Relaxed structures from a DFT study of these cases:
- dicarbonyl(cyclopentadienyl)(ethyl)ruthenium adsorbed on a full inhibitor layer of bis(dimethylamino)dimethylsilane (bound by SiMe2(NMe2)2 → SiC4H12N* + C2H6N*; 1.1 per nm²) on bare TiN(100)
- the reaction RuCpEt(CO)2 → Ru(C5H5)Et(CO)* + CO* (RuCpEt(CO)2 = dicarbonyl(cyclopentadienyl)(ethyl)ruthenium) at a full inhibitor layer of bis(dimethylamino)dimethylsilane (bound by SiMe2(NMe2)2 → SiC4H12N* + C2H6N*; 1.1 per nm²) on bare TiN(100)
- the reaction RuCpEt(CO)2 → Ru(C5H5)(CO)2* + Et* (RuCpEt(CO)2 = dicarbonyl(cyclopentadienyl)(ethyl)ruthenium) at a full inhibitor layer of bis(dimethylamino)dimethylsilane (bound by SiMe2(NMe2)2 → SiC4H12N* + C2H6N*; 1.1 per nm²) on bare TiN(100)
- the reaction [C2H6N]* + RuCpEt(CO)2 → [C2H6N]Ru(C5H5)Et(CO)* + CO (RuCpEt(CO)2 = dicarbonyl(cyclopentadienyl)(ethyl)ruthenium) at a full inhibitor layer of bis(dimethylamino)dimethylsilane (bound by SiMe2(NMe2)2 → SiC4H12N* + C2H6N*; 1.1 per nm²) on bare TiN(100)
- dicarbonyl(cyclopentadienyl)(ethyl)ruthenium adsorbed on a full inhibitor layer of bis(dimethylamino)dimethylsilane (bound by SiMe2(NMe2)2 → SiC4H12N* + C2H6N*; 1.1 per nm²), less one molecule per cell, on bare TiN(100)
- the reaction RuCpEt(CO)2 → Ru(C5H5)Et(CO)* + CO* (RuCpEt(CO)2 = dicarbonyl(cyclopentadienyl)(ethyl)ruthenium) at a full inhibitor layer of bis(dimethylamino)dimethylsilane (bound by SiMe2(NMe2)2 → SiC4H12N* + C2H6N*; 1.1 per nm²), less one molecule per cell, on bare TiN(100)
- the reaction RuCpEt(CO)2 → Ru(C5H5)(CO)2* + Et* (RuCpEt(CO)2 = dicarbonyl(cyclopentadienyl)(ethyl)ruthenium) at a full inhibitor layer of bis(dimethylamino)dimethylsilane (bound by SiMe2(NMe2)2 → SiC4H12N* + C2H6N*; 1.1 per nm²), less one molecule per cell, on bare TiN(100)
- the reaction [C2H6N]* + RuCpEt(CO)2 → [C2H6N]Ru(C5H5)Et(CO)* + CO (RuCpEt(CO)2 = dicarbonyl(cyclopentadienyl)(ethyl)ruthenium) at a full inhibitor layer of bis(dimethylamino)dimethylsilane (bound by SiMe2(NMe2)2 → SiC4H12N* + C2H6N*; 1.1 per nm²), less one molecule per cell, on bare TiN(100)

They can include metastable forms and reference structures, such as a clean host or a free molecule. Learned potentials proposed many of the starting structures, and made any amorphous part.

A slab (C15H28N82O2RuSiTi80), relaxed in r2SCAN+rVV10 with the first 80 atoms held:
209
Lattice="13.3585 0 0 0 13.3585 0 0 0 27.5" pbc="T T F"
N 0 0 6
N 6.679 0 6
Ti 4.676 0.668 6
Ti 11.355 0.668 6
N 2.672 1.336 6
N 9.351 1.336 6
Ti 0.668 2.004 6
Ti 7.347 2.004 6
N 5.343 2.672 6
N 12.023 2.672 6
Ti 3.34 3.34 6
Ti 10.019 3.34 6
N 1.336 4.008 6
N 8.015 4.008 6
Ti 6.011 4.676 6
Ti 12.691 4.676 6
N 4.008 5.343 6
N 10.687 5.343 6
Ti 2.004 6.011 6
Ti 8.683 6.011 6
N 0 6.679 6
N 6.679 6.679 6
Ti 4.676 7.347 6
Ti 11.355 7.347 6
N 2.672 8.015 6
N 9.351 8.015 6
Ti 0.668 8.683 6
Ti 7.347 8.683 6
N 5.343 9.351 6
N 12.023 9.351 6
Ti 3.34 10.019 6
Ti 10.019 10.019 6
N 1.336 10.687 6
N 8.015 10.687 6
Ti 6.011 11.355 6
Ti 12.691 11.355 6
N 4.008 12.023 6
N 10.687 12.023 6
Ti 2.004 12.691 6
Ti 8.683 12.691 6
Ti 0 0 8.112
Ti 6.679 0 8.112
N 4.676 0.668 8.112
N 11.355 0.668 8.112
Ti 2.672 1.336 8.112
Ti 9.351 1.336 8.112
N 0.668 2.004 8.112
N 7.347 2.004 8.112
Ti 5.343 2.672 8.112
Ti 12.023 2.672 8.112
N 3.34 3.34 8.112
N 10.019 3.34 8.112
Ti 1.336 4.008 8.112
Ti 8.015 4.008 8.112
N 6.011 4.676 8.112
N 12.691 4.676 8.112
Ti 4.008 5.343 8.112
Ti 10.687 5.343 8.112
N 2.004 6.011 8.112
N 8.683 6.011 8.112
Ti 0 6.679 8.112
Ti 6.679 6.679 8.112
N 4.676 7.347 8.112
N 11.355 7.347 8.112
Ti 2.672 8.015 8.112
Ti 9.351 8.015 8.112
N 0.668 8.683 8.112
N 7.347 8.683 8.112
Ti 5.343 9.351 8.112
Ti 12.023 9.351 8.112
N 3.34 10.019 8.112
N 10.019 10.019 8.112
Ti 1.336 10.687 8.112
Ti 8.015 10.687 8.112
N 6.011 11.355 8.112
N 12.691 11.355 8.112
Ti 4.008 12.023 8.112
Ti 10.687 12.023 8.112
N 2.004 12.691 8.112
N 8.683 12.691 8.112
Ti 4.691 0.663 10.217
Ti 11.357 0.666 10.228
N 2.672 1.332 10.243
N 9.356 1.339 10.235
Ti 0.656 2.007 10.228
Ti 7.339 1.992 10.232
N 5.343 2.669 10.236
N 12.022 2.67 10.243
Ti 3.341 3.328 10.223
Ti 10.035 3.34 10.219
N 1.335 4.009 10.238
N 8.019 4.008 10.236
Ti 6.003 4.673 10.224
Ti 12.686 4.671 10.22
N 10.687 5.346 10.237
N 4.005 5.352 10.238
Ti 2.004 6.013 10.217
Ti 8.686 6.016 10.213
N 0.003 6.68 10.24
N 6.678 6.68 10.237
Ti 11.359 7.345 10.221
Ti 4.682 7.374 10.209
N 2.67 8.016 10.236
N 9.343 8.019 10.24
Ti 0.667 8.688 10.218
Ti 7.312 8.694 10.221
N 12.022 9.351 10.237
Ti 3.375 10.011 10.229
Ti 10.023 10.02 10.217
N 1.339 10.686 10.24
N 8.015 10.685 10.237
Ti 6.002 11.353 10.239
Ti 12.675 11.359 10.22
N 4.009 12.024 10.239
N 10.683 12.025 10.239
Ti 2.01 12.689 10.232
Ti 8.677 12.693 10.234
N 6.682 13.353 10.241
N 13.356 13.356 10.238
N 5.345 9.353 10.261
Ti 2.585 1.366 12.23
Ti 9.376 1.359 12.221
Ti 5.361 2.769 12.231
Ti 1.337 4.025 12.228
Ti 8.03 4.014 12.221
Ti 3.987 5.35 12.224
Ti 10.683 5.344 12.229
Ti 0.003 6.68 12.231
Ti 6.677 6.665 12.228
Ti 2.671 8.021 12.23
Ti 9.354 8.011 12.224
Ti 12.023 9.351 12.228
Ti 1.311 10.688 12.226
Ti 8.013 10.667 12.222
Ti 3.973 11.932 12.239
Ti 13.347 13.342 12.231
Ti 12.038 2.682 12.296
N 4.667 7.325 12.331
N 6.014 11.359 12.349
Ti 10.665 12.012 12.288
Ti 6.808 13.347 12.307
N 11.357 0.668 12.359
N 0.674 2.004 12.387
N 7.353 2.018 12.367
N 3.335 3.343 12.386
N 10.015 3.35 12.374
N 6.011 4.684 12.402
N 12.693 4.691 12.376
N 2.001 6.019 12.389
N 8.688 6.014 12.386
N 11.354 7.347 12.385
N 0.662 8.684 12.388
N 7.353 8.674 12.365
N 3.329 10.017 12.371
N 10.014 10.001 12.37
N 12.693 11.348 12.373
N 2 12.69 12.383
N 8.697 12.689 12.375
Ti 5.359 9.327 12.537
N 4.663 0.681 12.69
Si 4.932 0.535 14.395
N 5.276 9.168 14.531
N 6.646 0.071 14.643
O 12.007 2.578 14.605
O 10.596 12.046 14.567
H 3.181 9.133 14.684
H 4.019 11.548 14.739
H 0.425 13.344 14.799
H 7.375 2.05 14.851
H 5.166 3.01 14.904
H 7.345 9.146 14.909
H 6.256 11.351 14.851
H 7.956 11.837 15.043
H 8.587 0.777 15.057
H 2.826 12.818 15.091
H 3.978 7.615 15.176
C 4.067 8.72 15.178
C 3.882 12.553 15.165
C 7.544 1.056 15.256
C 4.621 2.146 15.303
H 3.559 2.403 15.263
C 6.412 8.757 15.321
H 13.063 10.998 15.295
C 6.917 12.117 15.251
H 6.514 7.653 15.366
C 11.956 1.804 15.48
C 11.016 12.679 15.459
H 1.435 11.174 15.583
C 0.303 13.013 15.839
C 0.443 11.503 15.922
H 4.026 9.036 16.233
H 4.135 12.45 16.226
H 7.415 1.082 16.348
H 6.796 12.158 16.343
H 1.089 0.162 16.406
H 4.912 2.048 16.354
H 6.326 9.102 16.364
Ru 11.831 0.412 16.669
H 0.315 11.135 16.943
H 10.446 2.433 18.448
H 9.41 13.314 18.424
C 10.453 0.206 18.536
C 10.999 1.513 18.549
C 12.413 1.4 18.719
H 11.435 11.561 18.73
C 11.525 12.636 18.698
C 12.727 0.02 18.799
H 13.114 2.217 18.77
H 0.359 12.963 18.906

A slab (C15H28N82O2RuSiTi80), relaxed in r2SCAN+rVV10 with the first 80 atoms held:
209
Lattice="13.3585 0 0 0 13.3585 0 0 0 27.5" pbc="T T F"
N 0 0 6
N 6.679 0 6
Ti 4.676 0.668 6
Ti 11.355 0.668 6
N 2.672 1.336 6
N 9.351 1.336 6
Ti 0.668 2.004 6
Ti 7.347 2.004 6
N 5.343 2.672 6
N 12.023 2.672 6
Ti 3.34 3.34 6
Ti 10.019 3.34 6
N 1.336 4.008 6
N 8.015 4.008 6
Ti 6.011 4.676 6
Ti 12.691 4.676 6
N 4.008 5.343 6
N 10.687 5.343 6
Ti 2.004 6.011 6
Ti 8.683 6.011 6
N 0 6.679 6
N 6.679 6.679 6
Ti 4.676 7.347 6
Ti 11.355 7.347 6
N 2.672 8.015 6
N 9.351 8.015 6
Ti 0.668 8.683 6
Ti 7.347 8.683 6
N 5.343 9.351 6
N 12.023 9.351 6
Ti 3.34 10.019 6
Ti 10.019 10.019 6
N 1.336 10.687 6
N 8.015 10.687 6
Ti 6.011 11.355 6
Ti 12.691 11.355 6
N 4.008 12.023 6
N 10.687 12.023 6
Ti 2.004 12.691 6
Ti 8.683 12.691 6
Ti 0 0 8.112
Ti 6.679 0 8.112
N 4.676 0.668 8.112
N 11.355 0.668 8.112
Ti 2.672 1.336 8.112
Ti 9.351 1.336 8.112
N 0.668 2.004 8.112
N 7.347 2.004 8.112
Ti 5.343 2.672 8.112
Ti 12.023 2.672 8.112
N 3.34 3.34 8.112
N 10.019 3.34 8.112
Ti 1.336 4.008 8.112
Ti 8.015 4.008 8.112
N 6.011 4.676 8.112
N 12.691 4.676 8.112
Ti 4.008 5.343 8.112
Ti 10.687 5.343 8.112
N 2.004 6.011 8.112
N 8.683 6.011 8.112
Ti 0 6.679 8.112
Ti 6.679 6.679 8.112
N 4.676 7.347 8.112
N 11.355 7.347 8.112
Ti 2.672 8.015 8.112
Ti 9.351 8.015 8.112
N 0.668 8.683 8.112
N 7.347 8.683 8.112
Ti 5.343 9.351 8.112
Ti 12.023 9.351 8.112
N 3.34 10.019 8.112
N 10.019 10.019 8.112
Ti 1.336 10.687 8.112
Ti 8.015 10.687 8.112
N 6.011 11.355 8.112
N 12.691 11.355 8.112
Ti 4.008 12.023 8.112
Ti 10.687 12.023 8.112
N 2.004 12.691 8.112
N 8.683 12.691 8.112
Ti 4.691 0.663 10.216
Ti 11.357 0.665 10.228
N 2.672 1.332 10.243
N 9.355 1.339 10.235
Ti 0.656 2.007 10.228
Ti 7.339 1.992 10.232
N 5.343 2.669 10.236
N 12.022 2.67 10.244
Ti 3.342 3.328 10.223
Ti 10.036 3.339 10.219
N 1.335 4.009 10.238
N 8.019 4.008 10.236
Ti 6.003 4.673 10.224
Ti 12.686 4.671 10.22
N 10.687 5.346 10.237
N 4.005 5.352 10.238
Ti 2.004 6.013 10.217
Ti 8.686 6.016 10.213
N 0.003 6.68 10.239
N 6.678 6.68 10.237
Ti 11.359 7.345 10.221
Ti 4.682 7.373 10.209
N 2.67 8.016 10.236
N 9.343 8.019 10.24
Ti 0.667 8.688 10.218
Ti 7.312 8.694 10.221
N 12.022 9.351 10.237
Ti 3.375 10.011 10.229
Ti 10.023 10.021 10.218
N 1.338 10.686 10.241
N 8.015 10.685 10.237
Ti 6.002 11.353 10.239
Ti 12.674 11.359 10.22
N 4.009 12.024 10.239
N 10.683 12.025 10.239
Ti 2.01 12.689 10.232
Ti 8.677 12.693 10.234
N 6.682 13.353 10.241
N 13.356 13.356 10.238
N 5.345 9.353 10.261
Ti 2.585 1.366 12.23
Ti 9.376 1.359 12.222
Ti 5.361 2.769 12.232
Ti 1.337 4.025 12.228
Ti 8.03 4.014 12.221
Ti 3.987 5.35 12.224
Ti 10.683 5.344 12.229
Ti 0.003 6.68 12.231
Ti 6.677 6.665 12.228
Ti 2.671 8.021 12.229
Ti 9.354 8.011 12.223
Ti 12.023 9.351 12.228
Ti 1.311 10.688 12.226
Ti 8.013 10.667 12.222
Ti 3.974 11.932 12.24
Ti 13.346 13.342 12.232
Ti 12.039 2.682 12.298
N 4.667 7.325 12.33
N 6.014 11.359 12.349
Ti 10.665 12.011 12.29
Ti 6.808 13.347 12.308
N 11.357 0.668 12.357
N 0.674 2.004 12.386
N 7.353 2.018 12.367
N 3.335 3.343 12.386
N 10.015 3.35 12.374
N 6.011 4.684 12.402
N 12.693 4.691 12.375
N 2.001 6.018 12.389
N 8.688 6.014 12.386
N 11.354 7.347 12.384
N 0.662 8.684 12.388
N 7.353 8.674 12.364
N 3.329 10.017 12.371
N 10.014 10 12.369
N 12.693 11.347 12.372
N 2 12.69 12.383
N 8.696 12.689 12.374
Ti 5.358 9.327 12.538
N 4.663 0.681 12.69
Si 4.933 0.538 14.397
N 5.277 9.165 14.531
N 6.646 0.073 14.643
O 12.007 2.573 14.6
O 10.598 12.051 14.558
H 3.181 9.129 14.685
H 4.021 11.552 14.742
H 0.419 13.356 14.8
H 7.377 2.052 14.851
H 5.164 3.016 14.902
H 7.346 9.142 14.907
H 6.256 11.353 14.852
H 7.957 11.839 15.043
H 8.588 0.777 15.058
H 2.827 12.82 15.094
H 3.981 7.61 15.175
C 4.068 8.716 15.178
C 3.882 12.557 15.168
C 7.546 1.058 15.257
C 4.622 2.15 15.302
H 3.559 2.405 15.262
C 6.413 8.756 15.322
H 13.061 11.007 15.275
C 6.918 12.119 15.252
H 6.512 7.652 15.371
C 11.952 1.805 15.482
C 11.009 12.676 15.461
H 1.43 11.182 15.582
C 0.293 13.019 15.838
C 0.434 11.508 15.912
H 4.027 9.031 16.234
H 4.137 12.454 16.229
H 7.416 1.084 16.348
H 6.797 12.16 16.344
H 1.079 0.165 16.409
H 4.912 2.054 16.353
H 6.328 9.106 16.364
Ru 11.822 0.414 16.669
H 0.296 11.134 16.93
H 9.395 13.335 18.424
C 10.44 0.22 18.538
H 10.45 2.446 18.451
C 10.996 1.522 18.553
C 12.407 1.398 18.725
H 11.406 11.567 18.733
C 11.503 12.641 18.703
C 12.711 0.016 18.806
H 13.115 2.21 18.779
H 0.339 12.951 18.915

A slab (C15H28N82O2RuSiTi80), relaxed in r2SCAN+rVV10 with the first 80 atoms held:
209
Lattice="13.3585 0 0 0 13.3585 0 0 0 27.5" pbc="T T F"
N 0 0 6
N 6.679 0 6
Ti 4.676 0.668 6
Ti 11.355 0.668 6
N 2.672 1.336 6
N 9.351 1.336 6
Ti 0.668 2.004 6
Ti 7.347 2.004 6
N 5.343 2.672 6
N 12.023 2.672 6
Ti 3.34 3.34 6
Ti 10.019 3.34 6
N 1.336 4.008 6
N 8.015 4.008 6
Ti 6.011 4.676 6
Ti 12.691 4.676 6
N 4.008 5.343 6
N 10.687 5.343 6
Ti 2.004 6.011 6
Ti 8.683 6.011 6
N 0 6.679 6
N 6.679 6.679 6
Ti 4.676 7.347 6
Ti 11.355 7.347 6
N 2.672 8.015 6
N 9.351 8.015 6
Ti 0.668 8.683 6
Ti 7.347 8.683 6
N 5.343 9.351 6
N 12.023 9.351 6
Ti 3.34 10.019 6
Ti 10.019 10.019 6
N 1.336 10.687 6
N 8.015 10.687 6
Ti 6.011 11.355 6
Ti 12.691 11.355 6
N 4.008 12.023 6
N 10.687 12.023 6
Ti 2.004 12.691 6
Ti 8.683 12.691 6
Ti 0 0 8.112
Ti 6.679 0 8.112
N 4.676 0.668 8.112
N 11.355 0.668 8.112
Ti 2.672 1.336 8.112
Ti 9.351 1.336 8.112
N 0.668 2.004 8.112
N 7.347 2.004 8.112
Ti 5.343 2.672 8.112
Ti 12.023 2.672 8.112
N 3.34 3.34 8.112
N 10.019 3.34 8.112
Ti 1.336 4.008 8.112
Ti 8.015 4.008 8.112
N 6.011 4.676 8.112
N 12.691 4.676 8.112
Ti 4.008 5.343 8.112
Ti 10.687 5.343 8.112
N 2.004 6.011 8.112
N 8.683 6.011 8.112
Ti 0 6.679 8.112
Ti 6.679 6.679 8.112
N 4.676 7.347 8.112
N 11.355 7.347 8.112
Ti 2.672 8.015 8.112
Ti 9.351 8.015 8.112
N 0.668 8.683 8.112
N 7.347 8.683 8.112
Ti 5.343 9.351 8.112
Ti 12.023 9.351 8.112
N 3.34 10.019 8.112
N 10.019 10.019 8.112
Ti 1.336 10.687 8.112
Ti 8.015 10.687 8.112
N 6.011 11.355 8.112
N 12.691 11.355 8.112
Ti 4.008 12.023 8.112
Ti 10.687 12.023 8.112
N 2.004 12.691 8.112
N 8.683 12.691 8.112
N 0 0.002 10.216
Ti 4.693 0.657 10.235
Ti 11.388 0.656 10.24
N 2.674 1.331 10.244
N 9.361 1.336 10.233
Ti 7.333 1.989 10.223
N 5.34 2.669 10.232
Ti 3.336 3.329 10.212
Ti 10.028 3.346 10.214
N 8.017 4.008 10.228
Ti 6.008 4.669 10.222
Ti 12.7 4.703 10.24
N 10.691 5.341 10.249
N 4.001 5.351 10.232
Ti 1.98 6.009 10.218
Ti 8.694 6.019 10.219
N 0.004 6.685 10.231
N 6.678 6.679 10.235
Ti 11.372 7.324 10.219
Ti 4.678 7.374 10.204
N 2.665 8.014 10.24
N 9.345 8.019 10.24
Ti 0.65 8.655 10.231
Ti 7.304 8.698 10.217
N 12.022 9.352 10.242
Ti 3.375 10.016 10.226
Ti 10.023 10.01 10.217
N 1.337 10.677 10.247
N 8.018 10.683 10.237
Ti 6.009 11.346 10.235
Ti 12.699 11.385 10.229
N 4.002 12.025 10.238
N 10.684 12.022 10.244
Ti 1.979 12.705 10.241
Ti 8.663 12.696 10.231
N 6.678 13.349 10.238
Ti 0.658 1.988 10.258
N 12.026 2.679 10.263
N 1.331 4.003 10.264
N 5.34 9.352 10.258
Ti 2.596 1.364 12.231
Ti 9.365 1.352 12.215
Ti 5.363 2.761 12.225
Ti 8.017 4.002 12.209
Ti 4.002 5.352 12.209
Ti 6.681 6.661 12.223
Ti 2.666 8.025 12.231
Ti 9.35 8.02 12.221
Ti 12.027 9.354 12.231
Ti 1.31 10.682 12.228
Ti 8.014 10.667 12.224
Ti 3.972 11.929 12.237
Ti 10.671 12.019 12.236
Ti 12.026 2.653 12.276
N 10.005 3.334 12.343
Ti 1.368 4.008 12.322
Ti 10.642 5.35 12.282
N 2.02 6.021 12.337
N 4.668 7.321 12.318
N 11.334 7.361 12.347
N 0.671 8.716 12.342
N 6.013 11.353 12.347
Ti 6.804 13.341 12.31
N 11.321 0.677 12.381
N 0.678 2.024 12.368
N 7.349 2.012 12.365
N 3.351 3.337 12.352
N 6.01 4.681 12.396
N 12.684 4.673 12.368
N 8.676 6.015 12.391
Ti 13.34 6.646 12.386
N 7.349 8.676 12.361
N 3.329 10.012 12.365
N 10.015 10.009 12.388
N 12.678 11.322 12.37
N 2.028 12.677 12.364
N 8.704 12.682 12.395
Ti 13.349 13.349 12.37
Ti 5.355 9.32 12.544
N 4.666 0.671 12.671
H 2.039 4.469 14.223
Si 4.906 0.511 14.385
C 13.294 0.153 14.493
Ru 12.609 4.866 14.522
H 9.481 5.047 14.549
C 0.134 6.695 14.548
N 5.251 9.118 14.521
N 6.617 0.041 14.641
H 3.148 9.051 14.665
H 3.949 11.527 14.711
H 1.228 2.996 14.811
H 6.214 11.323 14.85
H 7.351 2.019 14.862
H 10.583 2.582 14.936
H 5.146 2.987 14.885
C 1.251 4.09 14.902
H 7.318 9.12 14.921
H 7.918 11.797 15.037
H 8.554 0.737 15.065
C 10.39 4.821 15.092
H 3.966 7.526 15.096
C 4.04 8.631 15.141
C 3.832 12.534 15.14
H 2.775 12.805 15.089
H 3.53 2.383 15.209
C 6.88 12.085 15.249
C 7.513 1.022 15.266
C 4.591 2.124 15.275
C 10.936 3.515 15.35
H 6.502 7.604 15.334
C 6.387 8.708 15.314
O 0.495 7.398 15.432
O 13.23 0.32 15.628
C 11.114 5.751 15.894
H 10.945 6.817 15.932
H 3.988 8.903 16.206
H 4.103 12.42 16.195
H 4.852 2.036 16.334
C 11.993 3.664 16.282
C 1.806 4.473 16.276
H 6.766 12.126 16.34
H 7.38 1.045 16.355
H 2.856 4.175 16.379
H 1.756 5.55 16.44
H 6.282 9.026 16.363
C 12.101 5.044 16.641
H 12.608 2.858 16.654
H 1.258 3.984 17.083
H 12.795 5.48 17.341

A slab (C6H18N82SiTi80), relaxed in r2SCAN+rVV10 with the first 80 atoms held:
187
Lattice="13.3585 0 0 0 13.3585 0 0 0 25" pbc="T T F"
N 0 0 6
N 6.679 0 6
Ti 4.676 0.668 6
Ti 11.355 0.668 6
N 2.672 1.336 6
N 9.351 1.336 6
Ti 0.668 2.004 6
Ti 7.347 2.004 6
N 5.343 2.672 6
N 12.023 2.672 6
Ti 3.34 3.34 6
Ti 10.019 3.34 6
N 1.336 4.008 6
N 8.015 4.008 6
Ti 6.011 4.676 6
Ti 12.691 4.676 6
N 4.008 5.343 6
N 10.687 5.343 6
Ti 2.004 6.011 6
Ti 8.683 6.011 6
N 0 6.679 6
N 6.679 6.679 6
Ti 4.676 7.347 6
Ti 11.355 7.347 6
N 2.672 8.015 6
N 9.351 8.015 6
Ti 0.668 8.683 6
Ti 7.347 8.683 6
N 5.343 9.351 6
N 12.023 9.351 6
Ti 3.34 10.019 6
Ti 10.019 10.019 6
N 1.336 10.687 6
N 8.015 10.687 6
Ti 6.011 11.355 6
Ti 12.691 11.355 6
N 4.008 12.023 6
N 10.687 12.023 6
Ti 2.004 12.691 6
Ti 8.683 12.691 6
Ti 0 0 8.112
Ti 6.679 0 8.112
N 4.676 0.668 8.112
N 11.355 0.668 8.112
Ti 2.672 1.336 8.112
Ti 9.351 1.336 8.112
N 0.668 2.004 8.112
N 7.347 2.004 8.112
Ti 5.343 2.672 8.112
Ti 12.023 2.672 8.112
N 3.34 3.34 8.112
N 10.019 3.34 8.112
Ti 1.336 4.008 8.112
Ti 8.015 4.008 8.112
N 6.011 4.676 8.112
N 12.691 4.676 8.112
Ti 4.008 5.343 8.112
Ti 10.687 5.343 8.112
N 2.004 6.011 8.112
N 8.683 6.011 8.112
Ti 0 6.679 8.112
Ti 6.679 6.679 8.112
N 4.676 7.347 8.112
N 11.355 7.347 8.112
Ti 2.672 8.015 8.112
Ti 9.351 8.015 8.112
N 0.668 8.683 8.112
N 7.347 8.683 8.112
Ti 5.343 9.351 8.112
Ti 12.023 9.351 8.112
N 3.34 10.019 8.112
N 10.019 10.019 8.112
Ti 1.336 10.687 8.112
Ti 8.015 10.687 8.112
N 6.011 11.355 8.112
N 12.691 11.355 8.112
Ti 4.008 12.023 8.112
Ti 10.687 12.023 8.112
N 2.004 12.691 8.112
N 8.683 12.691 8.112
Ti 4.693 0.661 10.231
Ti 11.355 0.666 10.21
N 2.678 1.332 10.24
N 9.353 1.338 10.235
Ti 0.67 2.003 10.222
Ti 7.338 1.99 10.233
N 5.343 2.668 10.238
N 12.021 2.673 10.235
Ti 3.343 3.329 10.223
Ti 10.018 3.341 10.213
N 1.336 4.009 10.236
N 8.015 4.01 10.236
Ti 6.008 4.67 10.227
Ti 12.688 4.681 10.217
N 10.686 5.344 10.235
N 4.008 5.35 10.238
Ti 2.007 6.012 10.216
Ti 8.687 6.021 10.216
N 0.004 6.682 10.236
N 6.678 6.68 10.239
Ti 11.357 7.345 10.22
Ti 4.682 7.372 10.209
N 2.67 8.017 10.236
N 9.341 8.02 10.24
Ti 0.664 8.687 10.219
Ti 7.31 8.696 10.22
N 12.021 9.35 10.236
Ti 3.374 10.013 10.23
Ti 10.021 10.012 10.217
N 1.343 10.684 10.238
N 8.016 10.686 10.239
Ti 6.004 11.352 10.24
Ti 12.689 11.353 10.21
N 4.011 12.023 10.24
N 10.681 12.021 10.237
Ti 2.012 12.69 10.228
Ti 8.662 12.699 10.235
N 6.678 13.353 10.243
N 13.357 13.356 10.233
N 5.344 9.353 10.262
Ti 2.58 1.365 12.229
Ti 9.376 1.357 12.225
Ti 12.034 2.675 12.226
Ti 5.36 2.767 12.235
Ti 1.337 4.023 12.226
Ti 8.031 4.011 12.223
Ti 10.683 5.343 12.226
Ti 3.987 5.35 12.224
Ti 0.002 6.678 12.231
Ti 6.68 6.664 12.229
Ti 2.67 8.021 12.229
Ti 9.357 8.013 12.226
Ti 12.023 9.355 12.227
Ti 1.31 10.688 12.221
Ti 8.017 10.669 12.226
Ti 3.972 11.932 12.24
Ti 10.678 12.023 12.228
Ti 13.345 13.346 12.226
N 4.667 7.324 12.327
N 6.015 11.358 12.35
Ti 6.808 13.345 12.315
N 11.359 0.67 12.382
N 0.662 2.007 12.398
N 7.353 2.017 12.371
N 3.333 3.343 12.385
N 10.027 3.345 12.387
N 6.011 4.684 12.403
N 12.69 4.682 12.384
N 2 6.018 12.387
N 8.688 6.014 12.387
N 11.354 7.347 12.383
N 0.661 8.684 12.386
N 7.355 8.675 12.363
N 3.328 10.016 12.37
N 10.02 10.012 12.388
N 12.685 11.352 12.385
N 1.996 12.691 12.384
N 8.71 12.686 12.398
Ti 5.357 9.326 12.535
N 4.658 0.677 12.684
Si 4.907 0.529 14.393
N 5.272 9.151 14.526
N 6.618 0.053 14.648
H 3.176 9.107 14.681
H 3.953 11.553 14.737
H 7.359 2.027 14.862
H 5.169 3.001 14.903
H 7.341 9.136 14.91
H 6.214 11.334 14.853
H 7.917 11.809 15.045
H 8.558 0.744 15.071
H 3.98 7.58 15.138
H 2.783 12.827 15.131
C 4.065 8.685 15.164
C 3.84 12.557 15.172
C 7.518 1.032 15.27
C 4.61 2.144 15.299
H 3.553 2.417 15.255
H 6.519 7.628 15.334
C 6.41 8.733 15.311
C 6.879 12.097 15.255
H 4.025 8.978 16.226
H 4.126 12.443 16.223
H 6.761 12.137 16.346
H 7.383 1.058 16.359
H 4.893 2.044 16.351
H 6.317 9.056 16.36
